DFT results

Task: estimate the SevenNet-l3i5+D3(BJ) (machine-learned potential) result for orthorhombic ordered BiOBr0.5Cl0.5 (Imma, no. 74).
Answer: mixing energy relative to BiOBr and BiOCl in the P4/nmm structure 3.973 meV atom⁻¹

Task: estimate the PET-OMat-S (machine-learned potential) result for the trigonal ordered Mg0.5Cd0.5Te (11-20) surface (P3m1, no. 156) (6.9 Å film).
Answer: surface energy σ 0.24 J/m2

Q: What does r2SCAN give for tetragonal HfWZr4Ti2N8 (I4/mmm, no. 139)?
A: The calculated band-gap energy is 0.00 eV.

Task: estimate the HSE06@PBE result for a (001)-oriented surface of orthorhombic MgHf2O5 (magnesium hafnium oxide) (Cmcm, no. 63) (5.2 Å film).
Answer: calculated band-gap energy 4.84 eV

Q: What does PET-OMat-S+D3(BJ) (machine-learned potential) give for a freestanding sheet of monoclinic ordered Sb2Se0.5Te2.5 (C2/m, no. 12) (1 layer)?
A: The formation energy is -0.08 eV/atom.

Q: What does PBEsol give for the hexagonal intermetallic WSn2 (0001) surface (P6222, no. 180) (10.0 Å film)?
A: The E_vac − E_F is 4.32 eV.

Q: What does PBEsol give for a (010)-oriented surface of orthorhombic Ca2SnO4 (calcium tin oxide) (Pbam, no. 55) (9.7 Å film)?
A: The electron affinity (EA) is 2.48 eV.

Q: What does HSE06@PBE give for the monoclinic ordered Sn0.5Si0.5O2 (010) surface (P21/c, no. 14) (6.8 Å film)?
A: The calculated band-gap energy is 3.72 eV.

Task: estimate the r2SCAN result for TiMoN (C2/c).
Answer: DOS within ~0.4 eV of E_F 0.544 states/eV per atom

Q: What does revPBE give for the orthorhombic Ga3P2As (010) surface (Imm2, no. 44) (17.8 Å film)?
A: The electron affinity (EA) is 3.89 eV.

Task: estimate the SevenNet-l3i5 (machine-learned potential) result for the (11-20) surface of FePt2Ni4 (R-3m) (6.6 Å film).
Answer: surface energy σ 1.94 J/m2

Task: estimate the PBE result for the hexagonal intermetallic WPb2 (0001) surface (P6222, no. 180) (5.1 Å film).
Answer: E_vac − E_F 3.81 eV